Calculated properties

optB88-vdW gives a neutral Ti vacancy (site 1 of 2) in HfTi4Se10 (P-3m1) (45-atom cell) a density of states within about 0.4 eV of the Fermi level of 0.409 states/eV per atom. optB88-vdW predicts that CaP3 (C2/m) has a density of states within about 0.4 eV of the Fermi level of 0.048 states/eV per atom.